Calculations on an O atom (neighbours Ga at 1.87 Å (which has 4 O), Ga at 1.93 Å (4 O), Ga at 2.01 Å (4 O); 1.69 Å from the defect) at an O vacancy (charge +2; the missing O was bonded to 3 Ga; nearest metals Ga at 1.7 Å, Ga at 2.1 Å, Ga at 2.2 Å, Ga at 2.4 Å and Ga at 3.2 Å) in amorphous In-Ga mixed oxide with a molar In-to-Ga ratio of 1:5 with HSE06 ΔSCF on r²SCAN geometries (remark: not checked against measurements; a learned potential made the glass; without the cell's charged background, about 0.2 eV higher per unit of positive charge) yield an oxygen 1s core-level binding energy minus its mean value in the film without defects of 1.01 eV. Calculations on copper diffusing by the vacancy mechanism in Ru (space group P6_3/mmc, no. 194) (Ru-site substitutional–vacancy pair, vacancy also on the Ru site) with DFT-r2SCAN yield a net Bader charge of the Cu atom in the transition state of 0.02 e, a local magnetic moment on Cu in the transition state of 0.02 μ_B, a relaxation volume ΔV_rel at the transition state of -3.4 Å³ and a shortest Cu-Ru interatomic distance at the saddle point of 2.47 Å. Calculations on gaseous Mo(Me-amd)⁻ (septet, anion of: (N,N'-dimethylacetamidinato)molybdenum) with ωB97M-V//ωB97X-D3(BJ) (remark: a ground state's spin is unsure) yield a spin-state electronic energy gap (quintet minus septet) of 0.09 eV. Calculations on an interstitial lithium atom in wurtzite BeO (space group P6_3mc, no. 186) (+1 charge state, 1 × 10²⁰ defects per cm³, excluding scattering by free carriers, isotropic average) with PBEsol (partly with r²SCAN force constants) + T-matrix and Boltzmann transport (remark: the same calculation in r2SCAN missed its lab check on dopants that give free carriers; the defect's scattering is probably a little low) yield a κ_L reduction at 300 K of 32 % and an added lattice thermal resistivity Δ(1/κ_L) at 300 K of 1.3 m K/kW.